Computed values

Calculations on gold (Au) in Fm-3m with PW91 yield a density of electronic states g(E) within roughly 0.2 eV on either side of the Fermi level of 0.284 states/eV per atom and an average band velocity magnitude at E_F of 13.74 10⁵ m/s.

With HSE06@PBE, we obtain for CsNbF6 in R-3 (-1% uniaxial strain along [0001]) a theoretical direct gap E_g,dir of 8.319 eV.

Calculations on Pd5Al3 in Pbam (biaxial ε_∥ = -1.5%, (010) plane) with MEAM (force field) yield a volume of 13.3 Å³ per atom.

With PBE, we obtain for rubidium trisulfide (Rb2S3) in Cmc21 (at the lattice parameters of Cs2S3) a direction-averaged hole mass m_h (harmonic mean) of 3.868 mₑ.

Calculations on MnCo4Ni3 in P-4m2 with PBEsol yield a density of electronic states g(E) within roughly 0.2 eV on either side of the Fermi level of 0.969 states/eV per atom, a spin polarisation of the electronic states near the Fermi level of -29.96 % and a maximum spin magnetic moment on a single atom of 3.024 μB.

Calculations on ZnSnS2 in P-6m2 (pressure: 1.5 GPa) with HSE06@PBE yield a theoretical VBM–CBM gap of 0.81 eV.

With PBE, we obtain for CoNiSi2 in P21 (+3% uniaxial strain along [001]) a theoretical VBM–CBM gap of 0.00 eV.

With revTPSS, we obtain for Sc2InAlN4 in P2/m (remark: doubtful: it includes the strain energy of another functional's geometry) a formation enthalpy of -1.15 eV per atom.